formula & case & theory & remark & Ru 3d5/2 CLS relative to the substrate component [eV] \\
\hline
bare RuAl(110) surface & surface Ru atom (bonded to 6 Al and 4 Ru, and to N of the adsorbate; 0.2 Å above the adsorbate-free surface's top heavy atom) beside intact adsorbed SiH3(NMe2), coverage 1.00 per nm² & PBEsol ΔSCF on r2SCAN+rVV10 geometries & its lab check passed, but had no case like this; at best metastable, as a reacted form is lower & 0.22 \\